Calculations on Ca3PbS4 (R-3m) with r2SCAN+rVV10 yield a formation energy per atom of -2.0 eV/atom.